Computed values

AlB2N3 (P3m1), +1% biaxial strain parallel to (11-20) by DFT (r2SCAN) => unit-cell edge length a 2.770 Å, cell length c 6.830 Å, density ρ 3.340 g/cm³, mean NN distance 1.601 Å, shortest center-to-vertex distance in the B coordination polyhedron 1.533 Å, longest B–X distance (X = first-shell neighbor) 1.704 Å
barium gold phosphide (Ba2AuP) (Fm-3m) by PET-OMAD-S (machine-learned potential) (remark: without LO-TO splitting) => highest-frequency Γ mode without LO–TO splitting 143 cm^-1